Calculated properties

Within r2SCAN molecular dynamics, the recoil ejection of AlF from the surface of AlN(0001), with three F for every four top Al atoms (kick along the outward normal to the group AlF as a whole, which has 3 Al-N bonds to the surface and whose Al lies 1.67 Å below the highest atom, 1.00 nm² cell at 0 K, one trajectory after a recoil of 13.59 eV) is found to have a z(99.92 fs) − z(0) for AlF of 3.54 Å and a z(122.37 fs) − z(0) for AlF of 4.02 Å.